an O vacancy with added N near the interface of amorphous SiO2 on amorphous InGaZnO4, 0.7 Å into the amorphous InGaZnO4 from interface 2 by TASK (remark: one site in one model; the glass itself may hold the carrier; the same calculation in HSE06 missed its lab check) → +2/+1 trap level above the valence band edge of amorphous InGaZnO4 0.13 eV, +1/-1 trap level above the valence band edge of amorphous InGaZnO4 0.77 eV